* amorphous Fe76Co14B10: r2SCAN (remark: a learned potential made the glass; some cells are partly ordered) density 7.66 g cm⁻³
* (ZrO$_2$)$_{0.817}$(Y$_2$O$_3$)$_{0.183}$ glass: r2SCAN+rVV10 (remark: a learned potential made the glass) density 5.39 g cm⁻³
* amorphous Zn54Mg17In15W14 oxide: r2SCAN+rVV10 (remark: a learned potential made the glass) density 6.019 g cm⁻³, modulus of elasticity 95.479 GPa, average cation coordination number 4.794, average bond length 2.010 Å, E$_{form}$ -1.969 eV atom⁻¹
* non-crystalline Mn$_{75}$B$_{25}$: r2SCAN (remark: a learned potential made the glass) density 6.17 g cm⁻³
* (SiO$_2$)$_{0.802}$(B$_2$O$_3$)$_{0.198}$ glass: r2SCAN+rVV10 (remark: a learned potential made the glass) density 2.129 g cm⁻³, modulus of elasticity 51.213 GPa, average cation coordination number 3.653, average bond length 1.551 Å, E$_{form}$ -2.836 eV atom⁻¹
* (HfO$_2$)$_{0.684}$(Ta$_2$O$_5$)$_{0.178}$(Al$_2$O$_3$)$_{0.138}$ glass: r2SCAN+rVV10 (remark: a learned potential made the glass) density 7.985 g cm⁻³, modulus of elasticity 132.417 GPa, average cation coordination number 5.874, average bond length 2.023 Å, E$_{form}$ -3.410 eV atom⁻¹
* (La$_2$O$_3$)$_{0.56}$(Nb$_2$O$_5$)$_{0.44}$ glass: r2SCAN+rVV10 (remark: a learned potential made the glass) density 5.653 g cm⁻³, modulus of elasticity 78.933 GPa, average cation coordination number 6.667, average bond length 2.306 Å, E$_{form}$ -3.408 eV atom⁻¹
* Ge$_{19}$Sb$_{50}$Se$_{31}$ glass (at.%): r2SCAN+rVV10 (remark: a learned potential made the glass) density 5.562 g cm⁻³, modulus of elasticity 31.943 GPa, mean number of nearest neighbours 2.977, average bond length 2.696 Å, E$_{form}$ -0.013 eV atom⁻¹
* ZnO–In$_2$O$_3$–Ga$_2$O$_3$ glass (64.9 mol% ZnO, 23.6 mol% In$_2$O$_3$, 11.5 mol% Ga$_2$O$_3$): r2SCAN+rVV10 (remark: a learned potential made the glass) density 6.010 g cm⁻³, modulus of elasticity 95.356 GPa, average cation coordination number 4.673, average bond length 2.035 Å, E$_{form}$ -1.708 eV atom⁻¹
* (GeO$_2$)$_{0.87}$(SiO$_2$)$_{0.13}$ glass: r2SCAN+rVV10 (remark: a learned potential made the glass) density 3.403 g cm⁻³, modulus of elasticity 43.779 GPa, average cation coordination number 4.005, average bond length 1.735 Å, E$_{form}$ -1.873 eV atom⁻¹
* amorphous Sb25Ge19Se56: r2SCAN+rVV10 (remark: a learned potential made the glass) density 4.92 g cm⁻³
* (Ta$_2$O$_5$)$_{0.56}$(Nb$_2$O$_5$)$_{0.44}$ glass: r2SCAN+rVV10 (remark: a learned potential made the glass) density 5.86 g cm⁻³